Simulation summary

PBEsol ΔSCF on r2SCAN+rVV10 geometries gives an N atom (in C4H13N2Si; bonded to 2 C and Si; accepting an H bond from O; one of 2 alike) of the adsorbed product of the step O-H* + SiH(NMe2)3 → O-SiH(NMe2)2* + HNMe2 on hydroxylated α-Al₂O₃(0001) surface with 15.3 bridging OH groups per nm² (adsorption density 0.73 nm⁻²) (remark: not checked against measurements; the product may have lower forms) a core-level N 1s binding-energy shift (relative to N bonded to 2 C and Si in gaseous SiH(NMe2)3) of -0.69 eV. HSE06 band edges on the r2SCAN+rVV10 line-up predicts that a shorted capacitor of polar (Pca21) Hf0.5Zr0.5O2 (001) between Zr-ended ZrB2(0001) electrodes (8 cation planes thick, ordered alloy, AlB2-type ZrB2 strained to fit the film, abrupt single-domain model, polarization counted from cubic fluorite) (remark: this method missed its lab check; the film became distorted at an interface) has an electron barrier (interface that the polarization points away from) of 1.32 eV, an electron barrier (interface that the polarization points toward) of 0.90 eV, a hole barrier (interface that the polarization points away from) of 4.43 eV and a hole barrier (interface that the polarization points toward) of 4.85 eV. r2SCAN+rVV10 gives (2,4-dimethylpentadienyl)(ethylcyclopentadienyl)ruthenium adsorbed on a full inhibitor layer of 3-hexyne (bound by hexyne → C6H9* + ½ H2; 3.2 per nm²), less one molecule per cell, on bare Ru(0001) surface (A = 1.57 nm² per cell) a shortest distance from the molecule's H to an inhibitor's H of 2.08 Å, a height of the precursor's Ru above the undisturbed layer's top heavy atom of 3.2 Å and a net Bader charge of the adsorbed molecule of 0.00 e. GGA-PBEsol gives N-doped monoclinic HfO₂ (P21/c) with N on 3.12% of anion sites and charge-compensating vacancies on 1.56% of O sites (constrained to polar-phase (111) (ε_biaxial = -2%), own most stable orientation, Hf₃₂O₆₁N₂ per cell) (remark: not checked against measurements; the monoclinic phase is strongly distorted) a mean static permittivity (at fixed strain) of 20.8, a static permittivity normal to the film (at fixed strain, with its long axis at about 55° to the film's normal, its twofold axis at about 55° to the film's normal and the normal within its acute angle) of 21.4, a mean optical permittivity of 5.04, a lowest principal static permittivity (at fixed strain) of 15.5, a middle principal static permittivity (at fixed strain) of 20.8 and a highest principal static permittivity (at fixed strain) of 26.2. r2SCAN+rVV10//rev-vdW-DF2 gives N₂H₄/Mo(111) (remark: the same calculation in rev-vdW-DF2 missed its lab check) an adsorption energy (negative if bound) of -1.61 eV and a formation energy (against NH3(g) and H2(g)) of 0.44 eV. r2SCAN+rVV10 predicts that the reaction Hf(CH3)2* + 2 F* → Hf vacancy + HfF2(CH3)2(g) at a top Hf atom (originally bonded to 6 F) on amorphous-phase HfF₄ (surface area of 1.39 nm² per cell) (remark: not checked against measurements; one site of one small amorphous model) has a desorption energy of the etch product of 2.86 eV. r²SCAN gives a vacancy of P next to interstitial H in zinc-blende InP [F-43m] (charge 0) (remark: the vacancy's electrons may be shared out unevenly) a Bader charge of P (one atom 4.7 Å from the defect's centre) of -0.82 e and a Bader charge of In (mean over 2 atoms 5.6 Å from the defect's centre) of 0.81 e. RPBE ΔSCF on r2SCAN+rVV10 geometries gives a surface Al atom (bonded to 6 Ru and 3 Al, and to Co of the adsorbate; level with the adsorbate-free surface's top heavy atom) beside intact adsorbed CoCp(CO)2 on bare RuAl (110) substrate (adsorption density 1.00 nm⁻²) (remark: its lab check passed, but had no case like this; its calibration, in a metal, may not carry over) a core-level Al 2p3/2 binding energy (from the Fermi level, calibrated to one measured line) of 71.91 eV. binary-encounter-Bethe (BEB) theory on Hartree-Fock orbitals with an ωB97M-V threshold gives gaseous AsMe2(NHMe) (name: dimethyl(methylamino)arsine) (remark: not checked against measurements) an electron-impact ionization rate coefficient (Maxwellian electrons, kT = 2 eV) of 5.6e-16 m³/s, an electron-impact ionization rate coefficient (Maxwellian electrons, kT = 3 eV) of 3.8e-15 m³/s, an electron-impact ionization rate coefficient (Maxwellian electrons, kT = 5 eV) of 2.2e-14 m³/s and an electron-impact ionization rate coefficient (Maxwellian electrons, kT = 10 eV) of 1.1e-13 m³/s. PBE0-D3(BJ)/SMD//B3LYP-D4 with no outer waters gives the aqueous conversion of [Hf(C2H3O2)2(OH)2(H2O)2] (pentagonal bipyramidal, singlet, ligand bound by 3 carboxyl O) to [Hf(C2H3O2)2(OH)2(H2O)2] (octahedral, singlet, ligand bound by 2 carboxyl O) (ligand, in any protonation state: acetate) (remark: not checked against measurements) a standard Gibbs energy change at 25 °C of -9.5 kJ/mol. HSE06 on r2SCAN geometries predicts that an O atom (bonded to 1 In, 1 Ga and 2 Zn; 3.29 Å from the defect) at an O vacancy holding one H (charge +1; as H on metal; the missing O was bonded to 1 In, 2 Ga and 1 Zn; nearest metals Ga at 1.9 Å, Ga at 2.2 Å, In at 2.3 Å, Zn at 2.5 Å and Ga at 3.0 Å) in amorphous InGaZnO4 of low density (4.75 g/cm³) (remark: such values missed their lab check; a learned potential made the glass) has a quadrupole coupling C_Q of ¹⁷O of 2.60 MHz. RPBE on rescaled rev-vdW-DF2 geometries predicts that Br substituting for one Si atom at a depth of 2.5 Å in Si-terminated tetragonal WSi₂(112) (remark: the same calculation in rev-vdW-DF2 missed its lab check on pure metals; metastable, as a structure with a displaced host atom lies lower) has a substitution energy (Br taken from gaseous HBr minus ½ H2, Si returned to solid Si) of 4.56 eV and a segregation energy (from the like site 4.4 Å deep, negative if this site is favored) of -0.12 eV. HISS predicts that missing oxygen atom in amorphous In-Zn oxide with an In-to-Zn atomic ratio of 2:1 (E_F − E_CBM = 0, Δμ = 0 with respect to ½O₂) (remark: a learned potential made the glass; not checked against measurements) has a standard deviation over samples of the lowest formation energy plus long-range migration barrier (charge +2) of 0.23 eV. HSE06 on r2SCAN geometries gives a Ga atom (neighbours O at 1.90, 1.92, 1.96 and 1.99 Å; H at 1.74 Å; nearest metal In at 3.07 Å; 1.74 Å from the defect) at an O vacancy holding one H (charge +1; as H on metal; the missing O was bonded to 3 In and 1 Ga; nearest metals Ga at 1.8 Å, In at 2.2 Å, In at 2.3 Å, In at 2.3 Å and In at 3.4 Å) in amorphous In-Ga-Zn oxide (In:Ga:Zn = 5:1:3) (remark: such values missed their lab check; a learned potential made the glass; the sign means little, as η is near 1) a quadrupole coupling C_Q of ⁷¹Ga of -23.0 MHz and a field-gradient asymmetry η of 0.92. r2SCAN+rVV10//rev-vdW-DF2 gives atomic Si adlayer on Co/Si-terminated CoSi(100) (in-plane cell area 1.17 nm²) (remark: not checked against measurements; lies above a mixture of thinner and denser layers in rev-vdW-DF2; the slab's lower magnetic state isn't used) a mean formation energy per adsorbate (5.1 per nm², against SiH4(g) and H2(g)) of -0.35 eV, a mean formation energy per adsorbate (7.7 per nm², against SiH4(g) and H2(g)) of -0.36 eV and a mean formation energy per adsorbate (10.2 per nm², against SiH4(g) and H2(g)) of -0.35 eV. ωB97X-D3(BJ) predicts that gaseous IrMeCl⁻ (singlet, rearranged, anion of: chloro(methyl)iridium) (remark: a ground state's spin is unsure) has a Ir-C distance of 1.825 Å and a Ir-Cl distance of 2.388 Å. binary-encounter-Bethe (BEB) theory on Hartree-Fock orbitals with an ωB97M-V threshold predicts that gaseous SnF4(PH3) (name: tetrafluoro(phosphine)tin) (remark: not checked against measurements) has a total electron-impact ionization cross section at 12 eV of 0.00184 Å², a total electron-impact ionization cross section at 15 eV of 0.261 Å², a total electron-impact ionization cross section at 20 eV of 1.55 Å², a total electron-impact ionization cross section at 30 eV of 4.90 Å², a total electron-impact ionization cross section at 50 eV of 8.36 Å² and a total electron-impact ionization cross section at 70 eV of 9.67 Å². HSE06 on r2SCAN geometries gives an O atom (neighbours Zn at 1.93 Å (which has 3 O), Zn at 1.95 Å (4 O), Zn at 2.00 Å (4 O), Zn at 2.14 Å (5 O); 3.65 Å from the defect) at an O vacancy (charge +1; the missing O was bonded to 5 Zn; nearest metals Zn at 2.2 Å, Zn at 2.2 Å, Zn at 2.3 Å, Zn at 2.4 Å and Zn at 2.7 Å) in non-crystalline Ga-Zn oxide of metal composition Ga:Zn = 1:5 (remark: a learned potential made the glass; it may ionize in a larger cell; this form is never the stable one in HSE06) a net s spin on the atom (in its PAW sphere) of 0.005 electrons and a net p spin on the atom (in its PAW sphere) of 0.042 electrons. HSE predicts that an O vacancy near the monoclinic-HfO₂(001)/amorphous-SiO₂ interface (a-SiO₂ side, 3.4 Å from interface 1, site with 2 Si nearest neighbors) (remark: one site in one model; a metastable level; this method missed its lab check; includes rebonding) has a vertical level above valence band of monoclinic HfO2 (charge +2 to +1) of 5.33 eV, a relaxation energy after the vertical transition (charge +2 to +1) of 2.70 eV, a vertical level above valence band of monoclinic HfO2 (charge +1 to +2) of 0.46 eV, a relaxation energy after the vertical transition (charge +1 to +2) of 2.16 eV and a mass-weighted displacement ΔQ between the charge states (+2/+1) of 4.5 amu^½ Å. ωB97X-D3(BJ) gives the gas-phase reaction HfCl4 + cyclo[CH2SiH2CH2SiH2] → Hf(CH2SiH2CH2SiH2Cl)Cl3 (second reactant: a molecular model of a carbosilane ring of two Si; surface modeled: a low-k organosilicate) a Hf-Cl distance (reacting bond in the first reactant) of 2.31 Å, a Hf-Cl Mayer bond order (reacting bond in the first reactant) of 1.17, a Hirshfeld charge on the Hf in the first reactant of 0.66 e, a Si-C distance (reacting bond in the second reactant) of 1.89 Å, a Si-C Mayer bond order (reacting bond in the second reactant) of 1.03 and a Hirshfeld charge on the Si at the reaction site in the second reactant of 0.34 e. PBEsol on r2SCAN geometries predicts that Ta migration by the vacancy mechanism in Ta [Im-3m] (self-diffusion) has an activation energy of diffusion with equilibrium vacancies of 4.07 eV. r2SCAN+rVV10 predicts that Ag_2 on clean TiC(100) (lowest total energy among the structures sampled, no cluster-surface reaction) (remark: this method missed its lab check) has a binding energy per atom against isolated adatoms (positive if bound) of 0.25 eV, an energy to detach one atom as an isolated adatom of 0.50 eV, an energy per atom relative to the bulk metal of 1.10 eV and a binding energy per atom against free atoms (positive if bound) of 2.07 eV. rev-vdW-DF2 gives an ordered monolayer of the sulfonic acid C18H38O3S (R-SO3H → RSO3* + H*, R = octadecyl, H* on a surface anion) on bare monoclinic ZrO₂(1̄11) substrate (packing density 4.51 molecules/nm², 2 per supercell) (remark: this kind of calculation missed its lab check) a monolayer thickness (from the uncoated surface's top atom to the molecules', not counting H) of 20.0 Å. GGA-PBEsol predicts that a vanadium film strained to the in-plane lattice constant of bare TiN(100) (remark: the same calculation in r2SCAN+rVV10 missed its lab check on wetting; the program warned about an electronic state) has a binding energy per atom of the first monolayer against free atoms (positive if bound) of 4.81 eV. GGA-PBEsol predicts that an O interstitial defect in aluminum nitride (AlN) (charge state q = 0) has a distance from O to N (the 2nd nearest N) of 2.36 Å and a stretching force constant between O and N (the 2nd nearest N) of 4.2 eV/Å². ωB97X-D3(BJ) gives the Si(OCH₃)₃(CH₂CH₂CH₃)···Si(CH₃)(OSiH₃)₃ reactant complex on the gas-phase pathway to Si(CH₃)(OCH₃)₂(CH₂CH₂CH₃) + Si(OCH₃)(OSiH₃)₃ (singlet; second reactant: a molecular model of a methyl; surface modeled: a low-k organosilicate) an entropy at 298 K and 1 bar relative to the separated reactants of -196.3 J/(mol K) and a total Hirshfeld charge on the first reactant's atoms of 0.08 e. transition-state theory on rev-vdW-DF2//r2SCAN+rVV10 predicts that the etch step *W + *OH + HCl(g) → *W-Cl + H2O(g) (HCl turning OH into H2O; once the site has reacted with 1 HCl) on W(110), with half a layer of O in threefold hollows (2×1) (surface area of 1.13 nm² per cell) (remark: not checked against measurements; a lower path may exist) has a log10 of the rate of crossing the barrier in s⁻¹ (from the gas at 1 Torr, per free site, 25 °C) of 4.1, a log10 of the rate of crossing the barrier in s⁻¹ (from the gas at 1 Torr, per free site, 250 °C) of 3.5, a log10 of the rate of crossing the barrier in s⁻¹ (from the gas at 1 Torr, per free site, 600 °C) of 3.2, a log10 of the rate constant of crossing the barrier in s⁻¹ (from the adsorbed state, 25 °C) of 6.9, a log10 of the rate constant of crossing the barrier in s⁻¹ (from the adsorbed state, 250 °C) of 9.3 and a log10 of the rate constant of crossing the barrier in s⁻¹ (from the adsorbed state, 600 °C) of 10.6. r2SCAN+rVV10 gives polar orthorhombic (Pca21) HfO2 with Ce on 6.25% of the cation sites ((001) film at +1% biaxial strain, one quasi-random Hf30Ce2O64 cell, single domain, axis 1 the long one and 3 along the polarization as counted from fluorite) (remark: not checked against measurements) an elastic constant C11 of 342 GPa, an elastic constant C22 of 396 GPa, an elastic constant C33 of 378 GPa, an elastic constant C23 of 126 GPa, an elastic constant C13 of 101 GPa and an elastic constant C12 of 126 GPa. optB88-vdW//PBE0-D3(BJ) gives the gas-phase reaction Ta(CH3O)5 → TaH(CH3O)4 + HCHO (remark: not checked against measurements) a reaction enthalpy at 298 K of 206.1 kJ/mol. r2SCAN+rVV10 predicts that the band of the bend of SiH bonded to three Si (6 modes per cell) at the reacting site before the step Cl* + H* → HCl(g) (at two bonded surface atoms (Si-Cl and Si-H)) on otherwise H-passivated (110) surface of Si (in-plane cell area of 1.3 nm²) has a harmonic wavenumber (intensity-weighted mean) of 627 cm-1 and a harmonic wavenumber with D in place of H of 462 cm-1. rev-vdW-DF2 gives SiH3N(CH3)2 adsorbed on Ni/Si-terminated NiSi(111) precovered with 2.6 Si per nm² (1.16 nm² cell) a net Bader charge on the adsorbate of -0.03 e, a work function change on adsorption of -1.21 eV and a highest harmonic wavenumber of the adsorbate of 3022 cm-1. GGA-PBEsol predicts that Mn incorporated on the Co sublattice in fluorite-type cobalt disilicide (remark: not checked against measurements) has a relaxation volume of 3.2 Å³, a local moment on the solute of 1.2 μB, a change in the total moment from the defect of 1.7 μB, a slope of the formation energy with tensile biaxial strain in the (001) plane of -30 meV/% and a slope of the formation energy with tensile strain under uniaxial stress along [100] of -9 meV/%.